Calculated properties

formula & space group & case & method & result \\
\hline
Cd5ZnS2Te4 & Cm & +3% biaxial strain in the (001) plane, other dimensions held & GGA-PBEsol & computed lowest direct band-gap energy E_dir 0.377 eV \\
rhombohedral ZnCd3S2Te2 & R3m & +1% biaxial strain in the (0001) plane, other dimensions held & HSE06 & computed lowest direct band-gap energy E_dir 0.965 eV; strain energy per atom 2.009 meV atom⁻¹; average in-plane stress (tensile positive) 1.098 GPa \\